Calculated properties

1. polar Pca2₁ ZrO2 with cation-site fractions of 12.5% La and 12.5% Ta, cell and ions relaxed to zero stress, single Zr24La4Ta4O64 SQS cell, single-domain state, 1 along the long axis, 3 along P measured from the fluorite phase: r²SCAN+rVV10 (remark: not checked against measurements; the polar phase is strongly distorted; uncertain, as one strain is very soft; functionals disagree widely) piezo coefficient d33 -32.0 pm/V
2. gas-phase dissociative ionization e⁻ + Co(MeCp)(CO) → Co(MeCp)⁺ + CO + 2 e⁻: r²SCAN-D4//ωB97X-D3(BJ) (remark: not checked against measurements) 0 K thermochemical threshold energy 9.17 eV
3. C [Fd-3m, cubic], recoiling C atom, 4-fold coordinated by C, 184 atoms in the cell, 0 K, knock-on direction ≈3° from [-1-1-1] and 69° from an outward bond vector, C atom 4.6 Å ahead and 0.2 Å off that line: r²SCAN molecular dynamics (remark: not checked against measurements; from the kinematics of one head-on collision with a free atom) minimum incident H ion energy to transfer the threshold displacement energy (any surviving defect) 109 eV, minimum incident He ion energy to transfer the threshold displacement energy (any surviving defect) 41.5 eV, minimum incident B ion energy to transfer the threshold displacement energy (any surviving defect) 31.2 eV, minimum incident F ion energy to transfer the threshold displacement energy (any surviving defect) 32.8 eV, minimum incident Ar ion energy to transfer the threshold displacement energy (any surviving defect) 43.7 eV, minimum incident As ion energy to transfer the threshold displacement energy (any surviving defect) 65.3 eV
4. H/Si(100)-(2×1) at one H per dimer atom, reaction Si-H* + SiH3(NSi2H6) → Si-SiH3* + disilazane, at a gas pressure of 10 Pa, in a 1.18 nm² simulation cell: transition-state theory on optB88-vdW//r²SCAN+rVV10 (remark: r2SCAN+rVV10 missed its lab check on sticking probabilities) Arrhenius parameter Ea for the rate constant from the adsorbed state at 250 °C 1.70 eV, log10(k/s⁻¹) from the adsorbed state at 250 °C -4.5, decadic logarithm of the reverse reaction rate constant, k in s⁻¹, at 250 °C -1.4, log10 of the reaction probability per impingement at T = 250 °C -16.9
5. regular Si-O bond near the interface of nitrided SiO2 on 4H-SiC(11-20), 0.7 Å into the amorphous SiO2 from interface 1, total charge 0, reaction: Si-O + H2 → Si-H + H-O: r²SCAN (remark: one path at one site in one model; only H's modes are counted; not checked against measurements) ZPE correction to Ea,fwd with ordinary hydrogen (protium) 0.025 eV, zero-point energy of the transition state minus that of the reactant state, with deuterium 0.018 eV, zero-point contribution to the barrier of the back reaction with hydrogen -0.140 eV, change in reverse barrier height due to zero-point energy, D case -0.099 eV, zero-point energy of the products minus that of the reactants, with hydrogen 0.165 eV, ΔE_ZPE (reaction, D) 0.117 eV
6. 4H-SiC(0001), with one H on each top Si atom, band of the rock of CH3 bonded to Si (the 3rd highest in wavenumber of 3 such; one mode per cell) at the reacting site after the step Si-H* + SiMe3(NMe2) → Si-SiMe3* + HNMe2, 1.0 nm² cell: PBEsol (remark: the product may have lower forms) ω_harm 654 cm^-1
7. Ca2Au2Pb [P4/mbm, tetragonal], r²SCAN geometry: HSE06 + Boltzmann transport with a constant mean free path (remark: not checked against measurements) [ρ(B) − ρ(0)]/ρ(0) (orbital, B ⊥ J, mean of three axes, Bλ = 100 T nm) 2.7 %, [ρ(B) − ρ(0)]/ρ(0) (orbital, B ⊥ J, mean of three axes, Bλ = 1000 T nm) 39 %, longitudinal orbital magnetoresistance Δρ/ρ at Bℓ = 100 T nm, averaged over three axes 0.83 %, longitudinal orbital magnetoresistance Δρ/ρ at Bℓ = 1000 T nm, averaged over three axes 9.0 %
8. single Cu atom on unsupported monolayer hexagonal BN with one B vacancy at 2% equibiaxial tensile strain, adsorption configuration, supercell of 71 atoms excluding the adatom: r²SCAN+rVV10 E_HOMO − E_vac (atom side) -5.92 eV, lowest unoccupied level relative to vacuum on the atom side -4.47 eV
9. alpha-Ge, S_{Ge}, at the measured lattice, charge 0, atom: Ge with 1 S at 2.38 Å and 3 Ge at 2.45 to 2.47 Å, 2.4 Å from the defect: PBEsol ΔSCF on r²SCAN geometries (remark: such values missed their lab check; one k-point can split like atoms by about 0.3 eV; less sure, as charge may have moved towards the hole; r2SCAN's shift here is over 25% off that measured for like bonds) ΔBE(Ge 2p) vs. defect-free bulk 0.41 eV
10. indium gallium oxide (amorphous, 1 In per 1 Ga), O atom (bonded to 1 In and 2 Ga; 3.06 Å from the defect) at interstitial H (charge -1; as H on metal; nearest metals In at 1.8 Å, Ga at 2.7 Å, In at 2.8 Å, Ga at 2.9 Å and Ga at 3.1 Å): r²SCAN (remark: such values missed their lab check; a learned potential made the glass; usually not the lowest form at this charge) ¹⁷O C_Q 5.15 MHz, quadrupole asymmetry parameter η 0.68
11. the aqueous cleavage of the Si-C bond of SiF3-CH3 (a cluster model of a low-k organosilicate) by NH2O⁻, 3 further explicit waters, etchant at 1 mol/L, associative path: DLPNO-CCSD(T)/CBS//B3LYP-D4 plus ωB97M-V/SMD solvation (remark: this method missed its lab check) ΔGPC relative to isolated reactants (T = 25 °C) -146.2 kJ/mol
12. Zr2Si [I4/mcm], Si vacancy: r²SCAN + defect scattering theory (remark: not checked against measurements) orientationally averaged specific residual resistivity (dilute limit) 15.4 μΩ cm per at.%, residual resistivity increase per at.% of defects along [100], dilute limit 19.2 μΩ cm per at.%, c-axis residual resistivity per atomic percent in the dilute limit 7.84 μΩ cm per at.%
13. B3 AlAs, F_{i}: r²SCAN with HSE06 band edges (remark: a lower state may be missing) (+1/-1) CTL above the VBM 0.44 eV, (+1/-1) CTL below the CBM 1.65 eV
14. adsorbed Mo(CH2CHCH2)(CO)2 on Mo(111): rev-vdW-DF2 shortest bond from adsorbate Mo to surface Mo 2.67 Å, shortest adsorbate-to-substrate C–Mo bond distance 2.06 Å, shortest adsorbate-to-substrate O–Mo bond distance 2.19 Å, longest Mo-C bond length in the adsorbate 2.35 Å, r(C–C) within the adsorbate 1.45 Å, length of the C–O bond in the adsorbed state 1.32 Å
15. α-cristobalite SiO2(101) with single silanols (one OH per surface Si) at 4.9 per nm², reaction O-GaEt2* + NH3 → O-GaEt(NH2)* + C2H6 (co-reactant's ligand exchange; following O-H* + GaEt3 → O-GaEt2* + C2H6; the grafted Ga is bonded to one O and one OH of the surface), in-plane supercell area 1.63 nm²: HSE06-D3(BJ)//r²SCAN+rVV10 (remark: not checked against measurements) adsorption energy of the reactant before it reacts (negative values mean binding) -1.03 eV, reaction energy from separated reactants to separated products -0.40 eV, ΔE_rxn from the separated reactants to the separated products, at the most favourable site found -0.79 eV, reaction energy ΔE, separated reactants → adsorbed products (before desorption) -0.70 eV, energy of desorption of the gaseous product 0.30 eV
16. bare alpha-Al2O3 (0001), Cl atom (bonded to Al of the surface; Cl-surface Al 2.12 Å) of reacted SiH2Cl2 (split into SiH2 (on O) and 2 × Cl (on Al)), 0.73 nm⁻² coverage: HSE06 ΔSCF on r²SCAN+rVV10 geometries (remark: not checked against measurements; other products may be lower) ΔBE(Cl 2p3/2) vs. Cl bonded to Si in SiH2Cl2(g) -3.07 eV